Computed values

| Compound | Space group | Functional | EFG V_zz (Fe) [×10²¹ V/m²] | EFG asymmetry (Fe) |
|---|---|---|---|---|
| Ac4Co3FeO12 | #2 | r2SCAN+U | 2.15 | 0.11 |